First-principles data

We ran DFT (PBEsol) on ordered ZnS0.5Se0.5 (R3m, rhombohedral) and found that its total energy with respect to the P3m1 structure is -3.31 meV atom⁻¹.

When GeSiW (Cmcm, orthorhombic) (+0.8% uniaxial strain along [100]) is calculated with WC (remark: doubtful), the density of states within about 0.2 eV of the Fermi energy is 0.150 states/eV per atom.